compound & space group & case & functional & remark & result & measured \\
\hline
rhombohedral As2S2Te & R3m, No. 160 & - & LAK & - & computed Eg (direct) 1.028 eV & - \\
anatase TiO2 & - & - & TPSS & - & computed VBM–CBM gap 2.19 eV & band gap = 3.2 eV (anatase, bulk value) \\
Sr2NiAu3Zn4 & Amm2 & - & HSE06 & - & computed VBM–CBM gap 0.00 eV & - \\
cubic TiOs2Sn & Fm-3m, No. 225 & - & HISS & - & Poisson's ratio from the Hill-averaged bulk and shear moduli 0.259; longitudinal sound velocity vl (polycrystalline) 5.788 km/s; S-wave velocity of the polycrystalline material 3.303 km/s; elastic Debye temperature θD 441.4 K & - \\
cubic Ru2GaAl & Fm-3m, No. 225 & - & PBEsol & - & N(E) within ~0.2 eV of EF 0.824 states/eV per atom; ⟨vF⟩ 5.071 10⁵ m/s; Hill-averaged shear modulus GH 111.1 GPa; isotropic Young's modulus in the Voigt–Reuss–Hill (VRH) scheme 286.4 GPa; stiffness matrix element C11 336.4 GPa; stiffness matrix element C12 171.0 GPa & - \\
orthorhombic BaCa2F6 & Immm, No. 71 & on the lattice of BaPb2F6 & r2SCAN & without LO-TO splitting & ω_max(Γ) 300 1/cm & - \\
Ga5P3Sb2 & I-4m2 & - & HSEsol & - & computed Eg (direct) 1.139 eV & - \\
orthorhombic Nb3V2Cr & Cmmm, No. 65 & +1.2% biaxial strain in the (001) plane & optB88-vdW & - & computed VBM–CBM gap 0.00 eV & - \\